First-principles data

decomposition of surface-bound cyclo[C(C(C)(CH3))CHCHC(C)CHCH] to adsorbed cyclo[C(C(C)(CH3))CHCC(C)CHCH] and adsorbed H over Ru(10-11)
functional: RPBE//rev-vdW-DF2
remark: not checked against measurements
reaction energy with each species adsorbed separately: 0.13 eV

a 6-atom Nb cluster on monolayer WSe2, unreacted with the surface
functional: GGA-PBEsol
remark: the same calculation in r2SCAN+rVV10 missed its lab check
energy of the heaped or upright form less the flat-lying form: -2.40 eV

H + Li system (two neutral atoms in free space), lowest electronic state found, relative to the separate atoms
functional: scalar-relativistic ωB97M-V
remark: not checked against measurements
pair interaction energy at an interatomic distance of 0.05 Å: 691.1 eV
pair interaction energy at an interatomic distance of 0.07 Å: 450.8 eV
pair interaction energy at an interatomic distance of 0.1 Å: 276.4 eV
pair interaction energy at an interatomic distance of 0.125 Å: 199.0 eV
pair interaction energy at an interatomic distance of 0.15 Å: 150.1 eV
pair interaction energy at an interatomic distance of 0.2 Å: 94.16 eV

Ta-terminated (111) interface of NaCl-structure TaN with (111)-oriented FCC Rh, listed from the bottom up, matched at 3:4 surface cells, strained by up to 0.1%, each crystal's close-packed rows turned from the last one's by 30°
functional: GGA-PBEsol
remark: the same calculation in r2SCAN missed its lab check; an idealized interface
work of adhesion between TaN (bottom) and Rh (top): 6.13 J/m^2

tmeda adsorbed on Ni/Si-terminated NiSi(111), tmeda: tetramethylethylenediamine
functional: rev-vdW-DF2
ZPE change on adsorption: 0.1 eV
net charge of the adsorbed species by Bader analysis: -0.02 e
adsorption-induced work function shift Δφ for a surface area of 1.16 nm² per adsorbate: -1.91 eV
highest-frequency harmonic mode of the adsorbate: 3032 cm^-1

trivalent Ge center back-bonded to two Ge atoms and one O atom near the Ge(001)/HfO2 interface, 0.3 Å into the Ge from interface 2, the lower (001) face of Ge against HfO2
functional: HISS
remark: one site in one model; one charge is only metastable; the same calculation in HSE06 failed its lab check on Si and SiC
E_t − E_v (+1/0), Ge: -0.14 eV

gaseous CHI2⁻, singlet, anion of: diiodomethyl radical
functional: ωB97X-D3(BJ)
Hirshfeld charge on C: -0.36 e
Hirshfeld charge on H: -0.01 e
Hirshfeld partial charge on each iodine atom: -0.31 e

adsorbate-free Co(0001), O atom (in C5MoO5; bonded to C and Mo) of reacted Mo(CO)6 (split into C5MoO5 (on Co) and CO (on Co)), coverage 1.19 per nm²
functional: r²SCAN+rVV10
remark: other products may be lower
O-C bond distance: 1.23 angstrom
O-Mo bond distance: 2.28 angstrom
Δz above the uppermost heavy atom of the adsorbate-free surface: 2.7 angstrom